compound, space group, theory, result
LiCoNbSe4, P3m1, r2SCAN, formation enthalpy -0.82 eV/atom
ReOsB4, No. 187, r2SCAN, net spin moment 0.00 μ_B/atom